At the HSE06 on r2SCAN geometries level, an In atom (bonded to 4 O and 1 H; to 5 O without the defect; 1.35 Å from the defect) at an O vacancy holding one H (charge -1; as H on metal; the missing O was bonded to 2 In, 1 Ga and 1 Zn; nearest metals In at 1.3 Å, In at 2.1 Å, Ga at 2.3 Å, Zn at 2.7 Å and Ga at 3.4 Å) in InGaZnO4 quenched into the amorphous state at 3 K ps⁻¹ (remark: such values missed their lab check, which had only other elements; a learned potential made the glass; metals trap two of the electrons, and in HSE06 such forms are almost never as stable as charge +1) shows a quadrupole coupling C_Q of ¹¹⁵In of 274 MHz.